Calculated properties

DFT-HSE06 gives Ti2HgI3Br in Cm a theoretical band gap of 0.4 eV.